Within DFT (r2SCAN), In6N4PAs (P3m1) (remark: without LO-TO splitting) is found to have a highest-frequency Γ mode without LO–TO splitting of 547 cm⁻¹.
SnGe (P3m1) was studied in DFT (r2SCAN) (remark: without LO-TO splitting), where its highest-frequency Γ mode without LO–TO splitting equals 238 cm⁻¹.
TiNbGaAl (Pmmm) ((100) biaxial strain, ε_∥ = +2%, ε_⊥ = 0) was studied in hybrid DFT (HSE06) (remark: without LO-TO splitting), where its highest-frequency Γ mode without LO–TO splitting equals 307 cm⁻¹.
AuIn3P2Se2 (P-4m2) (on the lattice of AgIn3P2Se2) was studied in DFT (PBEsol) (remark: without LO-TO splitting), where its highest-frequency Γ mode without LO–TO splitting equals 314 cm⁻¹.